First-principles data

| formula | symmetry | system | theory | remark | result |
|---|---|---|---|---|---|
| Al3Au2Sr | P6/mmm | - | SevenNet-l3i5 (machine-learned potential) | - | softest optical mode frequency at q = 0 (negative if unstable) 57.51 cm⁻¹ |
| GeIn2Te4 | R-3m | - | LDA | - | softest optical mode frequency at q = 0 (negative if unstable) -36.39 cm⁻¹ |
| HfPtS6W | P3m1 | - | rVV10 | - | softest optical mode frequency at q = 0 (negative if unstable) 23.58 cm⁻¹ |
| LiSeTeY | R3m | - | PBEsol | - | softest optical mode frequency at q = 0 (negative if unstable) 103.6 cm⁻¹; average ε_∞ 8.427; orientationally averaged refractive index in the long-wavelength limit 2.903; birefringence n_∥ − n_⊥ relative to the optic axis -0.332 |
| Ba2S4Sn | Ama2 | - | r²SCAN+D3(BJ) | - | softest optical mode frequency at q = 0 (negative if unstable) 41.97 cm⁻¹; average ε_∞ 4.692; orientationally averaged refractive index in the long-wavelength limit 2.166 |
| dizirconium carbide (Zr2C) | P-3m1 | - | PET-MAD-S 1.6 (machine-learned potential) | - | softest optical mode frequency at q = 0 (negative if unstable) 181.0 cm⁻¹ |
| Cd3Ga2 | P-3m1 | - | r2SCAN | - | softest optical mode frequency at q = 0 (negative if unstable) 55.70 cm⁻¹ |
| VRh | Cmmm | +1.5% biaxial strain in the (100) plane | PBEsol | - | softest optical mode frequency at q = 0 (negative if unstable) 137.4 cm⁻¹ |
| LiAlI4 | I-4 | - | N12 | doubtful: it relaxed to a cell whose proportions differ from the given one's by over 8% | softest optical mode frequency at q = 0 (negative if unstable) 18.43 cm⁻¹; average ε_∞ 2.937; orientationally averaged refractive index in the long-wavelength limit 1.714; birefringence n_∥ − n_⊥ relative to the optic axis 0.023 |
| ordered Na0.5Cs0.5LaTe2 | P2/m | - | AM05 | - | softest optical mode frequency at q = 0 (negative if unstable) 20.49 cm⁻¹ |
| barium aluminum tantalate (Ba2AlTaO6) | Fm-3m | pressure: 10 GPa | r2SCAN | - | softest optical mode frequency at q = 0 (negative if unstable) 152.6 cm⁻¹; average lattice thermal conductivity at room temperature 14.95 W/mK; orientation-averaged phonon thermal conductivity at room temperature for isotopically pure material 15.04 W/mK |
| ordered PbS0.5Se0.5 | I41/amd | - | r2SCAN | - | softest optical mode frequency at q = 0 (negative if unstable) -27.83 cm⁻¹ |